First-principles data

Task: estimate the r²SCAN result for Ba3 Mn1 N3 (P6_3/m, no. 176).
Answer: net moment 0.00 μB/atom

Task: estimate the r²SCAN result for a (101)-oriented surface of Ce3 Cl1 Ga4 (I4/mcm, no. 140) (outermost layer Ga, subsurface CeGa).
Answer: work function 3.52 eV